Calculations on polar orthorhombic (Pca21) Hf0.5Zr0.5O2 with La on 6.25% of the cation sites, Sc on 6.25% of the cation sites and compensating vacancies on 3.12% of the O sites (stress-free, one quasi-random Hf14Zr14La2Sc2O62 cell, uniform polarization reversal through the tetragonal structure) with r2SCAN+rVV10 (remark: not checked against measurements; the polar phase is strongly distorted; the tetragonal structure is distorted; the reversed state isn't stable) yield an Eb to reach the tetragonal phase of 23.6 meV per formula unit.
With HSE06 on r2SCAN+rVV10 geometries, we obtain for Pca2₁ ZrO2 with 3.12% Sr on cation sites, compensated by vacancies on 1.56% of O sites ((111) film at +2% biaxial strain, one quasi-random Zr31SrO63 cell, uniform polarization reversal through the tetragonal structure) (remark: not checked against measurements; the tetragonal structure is distorted; the reversed state isn't stable) an Eb to reach the tetragonal phase of 20.2 meV per formula unit.